{"formula": "trigonal Ti6In2N", "sg": "P-3m1", "xc": "PET-OMAD-S (machine-learned potential)", "formation energy from the elements [eV atom⁻¹]": -0.65}
{"formula": "trigonal strontium metaniobate", "sg": "P-31m", "xc": "BLYP", "formation energy from the elements [eV atom⁻¹]": -3.02}
{"formula": "hexagonal CsBrF2", "sg": "P6_3/mmc", "xc": "r2SCAN+D3(BJ)", "remark": "doubtful: it includes the strain energy of another functional's geometry", "formation energy from the elements [eV atom⁻¹]": -1.95}
{"formula": "tetragonal Hf3NiRh2", "sg": "P4/mmm", "xc": "AM05", "remark": "doubtful: it includes the strain energy of another functional's geometry", "formation energy from the elements [eV atom⁻¹]": -0.69}
{"formula": "K2CaPbBr6", "sg": "Fm-3m", "xc": "vdW-DF-cx", "remark": "doubtful: it includes the strain energy of another functional's geometry", "formation energy from the elements [eV atom⁻¹]": -1.88}
{"formula": "orthorhombic Mn3Co4Ge", "sg": "Cmcm", "xc": "PET-OMat-S (machine-learned potential)", "formation energy from the elements [eV atom⁻¹]": -0.16}
{"formula": "monoclinic Y2CuAgSe4", "sg": "Pm", "xc": "MS2", "remark": "doubtful: it includes the strain energy of another functional's geometry", "formation energy from the elements [eV atom⁻¹]": -1.26}
{"formula": "monoclinic Ba2Ir2Al7Sn", "sg": "P2/m", "xc": "DFT (PBEsol)", "formation energy from the elements [eV atom⁻¹]": -0.46}